{"formula": "bare Mo(110) versus amorphous SiO2 with 4.1 OH per nm²", "case": "initial uptake of HfCl4 after the inhibitor (dimethylamino)trimethylsilane (100 Pa; a full layer wherever it stays), precursor at 10 Pa", "xc": "transition-state theory on rev-vdW-DF2//r2SCAN+rVV10 (no better than guessing on published processes)", "remark": "this method missed its lab check on sticking probabilities; first steps on ideal surfaces, not a film's selectivity; one patch of a glass that a learned potential made; the slab has a lower form; this approach missed its lab check on selectivity; uptake on Mo(110) is rough; uptake on SiO2 may be too high", "log10 of the uptake rate on Mo(110) over that on SiO2 (150 °C)": 11.6, "log10 of the uptake rate on Mo(110) over that on SiO2 (250 °C)": 9.4}
{"formula": "wurtzite GaN", "sg": "P63mc", "case": "Fe_i, charge +3, spin 5/2, about C3v symmetry, nucleus: N with 1 Fe at 1.94 Å and 4 Ga at 2.05 to 2.15 Å, 1.94 Å from the atom with the most spin, mean of 3 alike", "xc": "PBEsol on HSE06 geometries", "isotropic ¹⁴N hyperfine coupling a [MHz]": 4.69, "axial ¹⁴N hyperfine coupling b (A∥ = a + 2b) [MHz]": -0.20, "quadrupole coupling eQVzz/h of ¹⁴N [MHz]": 0.23, "net spin on the atom (in its Voronoi cell) [electrons]": 0.269}
{"formula": "Mg in place of Ti at the 180° domain wall on (100) in tetragonal PbTiO3", "case": "with a and b clamped to SrTiO3, charge -2, defect at (0.5, 0.5, 0.5) of the non-polar parent's cell, one defect per 65 Å² of wall, wall moving held flat", "xc": "r2SCAN on r2SCAN+rVV10 geometries", "remark": "not checked against measurements", "barrier for the same area of wall without the defect [eV]": 0.331}
{"formula": "atomic O adlayer on Al/Ni-terminated NiAl(110)", "case": "0.94 nm² cell", "xc": "rev-vdW-DF2", "remark": "not checked against measurements", "mean formation energy per adsorbate (1.1 per nm², against O2(g)) [eV]": -3.22, "mean formation energy per adsorbate (4.3 per nm², against O2(g)) [eV]": -3.57, "mean formation energy per adsorbate (8.5 per nm², against O2(g)) [eV]": -3.55}
{"formula": "bare AlN(10-10)", "case": "O atom (bonded to H and C; donating an H bond to N) of intact adsorbed HCOOH, coverage 1.08 per nm²", "xc": "r2SCAN ΔSCF on r2SCAN+rVV10 geometries", "remark": "not checked against measurements; at best metastable, as a reacted form is lower", "core-level O 1s binding-energy shift (relative to O bonded to H and C in gaseous HCOOH) [eV]": -3.98, "initial-state part of the O 1s shift (relative to O bonded to H and C in gaseous HCOOH) [eV]": -1.99, "final-state (screening) part of the O 1s shift (relative to O bonded to H and C in gaseous HCOOH) [eV]": -1.99}
{"formula": "Si2H6 adsorbed on Ru(0001) precovered with 5.9 O per nm²", "case": "1.02 nm² cell", "xc": "optB88-vdW//rev-vdW-DF2", "remark": "the same calculation in rev-vdW-DF2 missed its lab check on clean surfaces; an adsorbate has partly split; it may split as it lands", "adsorption energy (negative if bound) [eV]": -3.49}
{"formula": "reactant complex of the gas-phase reaction Hf(CH3O)3Cp + SiH3OH → Hf(OSiH3)(CH3O)3 + CpH", "case": "singlet; second reactant: a molecular model of a lone silanol, in its smallest model; surface modeled: silica", "xc": "ωB97X-D3(BJ)", "H-C distance (bond that the reaction forms) [Å]": 3.49, "H-C Mayer bond order (bond that the reaction forms)": 0.00}
{"formula": "a-InGaZnO (In:Ga:Zn = 2:2:1)", "case": "Ga atom (bonded to 4 O at 1.83 to 1.88 Å), defect-free, quenched sample 5", "xc": "LAK on r2SCAN geometries", "remark": "such values missed their lab check; a learned potential made the glass", "quadrupole coupling C_Q of ⁷¹Ga [MHz]": 19.3}
{"formula": "a-InGaZnO (In:Ga:Zn = 2:3:1)", "case": "O atom (bonded to 2 In, 1 Ga and 1 Zn; 3.72 Å from the defect) at an O vacancy holding two H (charge +2; as one H on metal and a hydroxyl; the missing O was bonded to 2 In, 1 Ga and 1 Zn; nearest metals Ga at 1.8 Å, In at 2.2 Å, Zn at 2.5 Å, In at 2.5 Å and In at 3.6 Å)", "xc": "r2SCAN meta-GGA", "remark": "not checked against measurements; a learned potential made the glass; without the cell's charged background, about 0.2 eV higher per unit of positive charge; with the core hole its sign may differ", "initial-state O 1s binding-energy shift (relative to its element's mean in the defect-free film) [eV]": 0.37, "initial-state O 1s binding-energy shift (relative to the same atom without the defect) [eV]": 0.03}
{"formula": "AlEt3 adsorbed on Mo(110), with half a layer of O in threefold hollows (2×1)", "case": "coverage 0.89 per nm², intact", "xc": "r2SCAN+rVV10", "remark": "not checked against measurements; counts from the monomer, though the vapour can be largely dimers; at best metastable, as a reacted form is lower in r2SCAN+rVV10", "adsorption energy (negative if bound) [eV]": -1.83}
{"formula": "H2O adsorbed on amorphous SiO2 with 4.1 Si-CH3 per nm²", "case": "coverage 0.69 per nm², intact", "xc": "RPA+rSE@PBEsol//r2SCAN+rVV10", "remark": "not checked against measurements; one small patch, and a learned potential made the glass", "adsorption energy (negative if bound) [eV]": -0.39}
{"formula": "low-density a-InGaZnO4 (ρ = 5.53 g/cm³)", "case": "In atom (bonded to 5 O; to 6 O without the defect; 2.56 Å from the defect) at an O vacancy (charge 0; the missing O was bonded to 3 In and 1 Ga; nearest metals In at 1.5 Å, Ga at 1.8 Å, In at 2.6 Å, In at 2.7 Å and Ga at 3.2 Å)", "xc": "LAK on r2SCAN geometries", "remark": "such values missed their lab check, which had only other elements; a learned potential made the glass; includes a lasting rearrangement of the glass", "quadrupole coupling C_Q of ¹¹⁵In [MHz]": 184}